First-principles data

crystal; space group; system; method; remark; result
Nb4TeS7; P3m1, no. 156; -; SCAN+rVV10; -; D(E) averaged from about 0.4 eV below to about 0.4 eV above EF 0.517 states/eV per atom
CuCrO4; Cmcm; -0.8% uniaxial strain along [100]; r²SCAN; doubtful: this method may have relaxed the cell to another structure than the given one; D(E) averaged from about 0.4 eV below to about 0.4 eV above EF 0.296 states/eV per atom
Ag4Ba2SrCaBi4; C2/m, no. 12; -; AM05; -; D(E) averaged from about 0.4 eV below to about 0.4 eV above EF 0.088 states/eV per atom
PuAl3; Pm-3m, no. 221; +4.5% biaxial strain parallel to (001); WC; -; "D(E) averaged from about 0.4 eV below to about 0.4 eV above EF 1.137 states/eV per atom; largest local magnetic moment (spin contribution) 4.987 μ_B"
La2Co2PbGe3Si2; C2, no. 5; -; r²SCAN; -; D(E) averaged from about 0.4 eV below to about 0.4 eV above EF 0.368 states/eV per atom
Ti5MoFe6; Immm, no. 71; +3.6% strain along the [100] axis, no transverse cell relaxation; r²SCAN; doubtful; "D(E) averaged from about 0.4 eV below to about 0.4 eV above EF 0.668 states/eV per atom; spin polarisation of the electronic states near the Fermi level 32.66 %; largest local magnetic moment (spin contribution) 1.369 μ_B"
Hf3Ta5N8; Amm2, no. 38; -; HSE; -; D(E) averaged from about 0.4 eV below to about 0.4 eV above EF 0.264 states/eV per atom
Ta2CrFe; P42/mmc; -; WC; -; "D(E) averaged from about 0.4 eV below to about 0.4 eV above EF 0.752 states/eV per atom; spin polarisation of the electronic states near the Fermi level 20.58 %; largest local magnetic moment (spin contribution) 0.696 μ_B"
Fe14AlSn; Cmmm, no. 65; -2% biaxial strain parallel to (010); GGA-PBEsol; -; "D(E) averaged from about 0.4 eV below to about 0.4 eV above EF 0.979 states/eV per atom; spin polarisation of the electronic states near the Fermi level 3.72 %; largest local magnetic moment (spin contribution) 2.280 μ_B; energy relative to the unstrained structure 10.39 meV atom⁻¹; direction-averaged in-plane stress σip (positive for tension) -7.241 GPa"
ZrSnPt3Se10; P3m1, no. 156; -; vdW-DF-C09; -; D(E) averaged from about 0.4 eV below to about 0.4 eV above EF 0.187 states/eV per atom
Hf3Ta4TiSi4; Amm2, no. 38; -; DFT-LDA; -; D(E) averaged from about 0.4 eV below to about 0.4 eV above EF 0.555 states/eV per atom
CrPSiO; Pmc21, no. 26; ↑↑↓↓ spin order; r²SCAN; -; "D(E) averaged from about 0.4 eV below to about 0.4 eV above EF 0.270 states/eV per atom; largest local magnetic moment (spin contribution) 3.565 μ_B; relative energy (ferromagnetic start = 0) -119.9 meV per Cr atom"
Au5NiAs; P4/mmm, no. 123; -; r²SCAN; -; D(E) averaged from about 0.4 eV below to about 0.4 eV above EF 0.667 states/eV per atom
Fe3In2B2; Cmmm, no. 65; ↑↓↑↓ spin stacking of (100) planes; GGA-PBEsol; -; "D(E) averaged from about 0.4 eV below to about 0.4 eV above EF 0.783 states/eV per atom; largest local magnetic moment (spin contribution) 2.208 μ_B; relative energy vs. the run started from ferromagnetic order 13.84 meV per Fe atom"
TiNbCo4; Pmma, no. 51; -; GGA-PBEsol; -; "D(E) averaged from about 0.4 eV below to about 0.4 eV above EF 1.440 states/eV per atom; spin polarisation of the electronic states near the Fermi level -6.36 %; largest local magnetic moment (spin contribution) 0.247 μ_B; ΔE vs. F-43m order 1.096 meV atom⁻¹"
VCrFe4Pt18; I4/mmm, no. 139; (001) biaxial strain, ε∥ = -2.4%, ε⊥ = 0; GGA-PBEsol; not the ground state; "D(E) averaged from about 0.4 eV below to about 0.4 eV above EF 1.079 states/eV per atom; spin polarisation of the electronic states near the Fermi level -13.87 %; largest local magnetic moment (spin contribution) 3.244 μ_B; energy relative to the unstrained structure 32.62 meV atom⁻¹; direction-averaged in-plane stress σip (positive for tension) -16.05 GPa"
YSn3; P4/mmm; on the lattice of NpSn3; r²SCAN; -; "D(E) averaged from about 0.4 eV below to about 0.4 eV above EF 0.467 states/eV per atom; frequency of the highest optical mode at Γ in the computed cell 151.2 1/cm"
Mn2Co3Ge; P63/mmc; -; HSE; -; "D(E) averaged from about 0.4 eV below to about 0.4 eV above EF 0.271 states/eV per atom; spin polarisation of the electronic states near the Fermi level -14.50 %; largest local magnetic moment (spin contribution) 4.042 μ_B"
MnRu4Si3; I4/mmm, no. 139; -; r²SCAN; -; "D(E) averaged from about 0.4 eV below to about 0.4 eV above EF 0.358 states/eV per atom; VRH shear modulus G 129.1 GPa; E_Hill 333.3 GPa; frequency of the highest optical mode at Γ in the computed cell 418.3 1/cm; largest local magnetic moment (spin contribution) 3.509 μ_B; isotropic Poisson ratio (VRH) 0.290"
Ca3Au2Zn2Sb4; P-3m1; +2.4% biaxial strain in the (0001) plane; OFR2; -; D(E) averaged from about 0.4 eV below to about 0.4 eV above EF 0.113 states/eV per atom
LaAu2Sn; R-3m, no. 166; -; BEEF-vdW; -; D(E) averaged from about 0.4 eV below to about 0.4 eV above EF 0.419 states/eV per atom
CoRuCu10; Cm, no. 8; ordered Imm2 structure; r²SCAN; -; "D(E) averaged from about 0.4 eV below to about 0.4 eV above EF 0.502 states/eV per atom; spin polarisation of the electronic states near the Fermi level -15.98 %; largest local magnetic moment (spin contribution) 1.957 μ_B"
HfTa2TiO8; P2/m; at 7.5 GPa; MS-PBEl; -; "D(E) averaged from about 0.4 eV below to about 0.4 eV above EF 0.281 states/eV per atom; spin polarisation of the electronic states near the Fermi level 56.83 %; largest local magnetic moment (spin contribution) 0.880 μ_B"
U2Co3Si; P63/mmc, no. 194; +2.4% biaxial strain parallel to (0001); GGA-PBEsol; -; "D(E) averaged from about 0.4 eV below to about 0.4 eV above EF 1.626 states/eV per atom; spin polarisation of the electronic states near the Fermi level 9.53 %; largest local magnetic moment (spin contribution) 0.371 μ_B; energy relative to the unstrained structure 15.44 meV atom⁻¹; direction-averaged in-plane stress σip (positive for tension) 7.435 GPa"